Computed values

Sb2Se3 [C2/m]
functional: r2SCAN+rVV10 shifted to the HSE06 gap
refractive index at 589 nm for light polarized at 16° to a: 4.21
refractive index at 589 nm at 22° to the c axis: 5.27
nb(589 nm): 5.90
experimental value: Sb2Se3 (amorphous): refractive index = 3.285 (at 1550 nm, ellipsometry)

TmRhGe [Pnma]
functional: r²SCAN
λ_dip (reflectance): 620 nm
minimum reflectance of the dip: 42 %

C6H7CdI2NO [P-1]
functional: r2SCAN+rVV10
stiffness matrix element C24: 3.0 GPa
stiffness matrix element C25: -1.2 GPa
stiffness matrix element C26: 1.4 GPa
stiffness matrix element C34: -1.3 GPa
stiffness matrix element C35: -1.3 GPa
stiffness matrix element C36: 0.2 GPa

Rb3CaCu2F9 [P-3m1]
functional: r²SCAN
volume: 14.7 Å³/atom

RhCu5Au4 [P4/mmm]
functional: HSE06
calculated energy gap: 0.00 eV

Mg2Ir4In2B [I4/mmm]
functional: r²SCAN
remark: metallic, and in good metals electrons carry most of the heat
ratio of bulk to shear moduli (K/G): 2.57
P-wave velocity VP: 4.48 km/s
S-wave velocity VS: 2.27 km/s
mean sound speed: 2.54 km/s
T_Debye: 305 K
theoretical minimum κL: 0.82 W/m·K

Cs2MgCd2Te4 [C2/m]
functional: r2SCAN+rVV10
unsigned quadrupole coupling constant (QCC) of Mg: 11.0 MHz
highest-frequency Mg NQR line: 3.28 MHz
electric field gradient (EFG) Vzz at cadmium nuclei: -5.06 ×10²¹ V/m²
asymmetry parameter of the electric field gradient at Cd: 0.26

Zr2Fe3Ir [R-3m]
functional: r²SCAN
net magnetization: 1.11 Bohr magnetons per atom

Ba3SnS5 [I4/mcm]
functional: r2SCAN + spin-orbit coupling
spin-orbit-induced spin splitting in the valence band: 0.00 meV
spin-splitting parameter α of the valence band: 0.00 eV Å
spin splitting of the conduction band: 0.00 meV
k-linear conduction-band spin-splitting coefficient: 0.00 eV Å

YAuIn2 [I4/mmm]
functional: r²SCAN
stiffness matrix element C11: 117 GPa
stiffness matrix element C12: 43.4 GPa
stiffness matrix element C13: 58.0 GPa
stiffness matrix element C33: 108 GPa
stiffness matrix element C44: 44.7 GPa
stiffness matrix element C66: 22.0 GPa

YRuBN [P4/nmm]
functional: r²SCAN
N 2p orbital occupancy per atom: 4.1
band center ε_2p − EF of occupied N states: -4.46 eV

VFe2Ni [R-3m]
functional: r²SCAN
plasma frequency: 3.13 eV
root-mean-square Fermi velocity: 2.84 ×10⁵ m/s
ρλ: 16.8 ×10⁻¹⁶ Ω m²
minimum unscreened plasma frequency: 3.09 eV
max. plasma freq.: 3.21 eV
best-axis ρλ: 16.7 ×10⁻¹⁶ Ω m²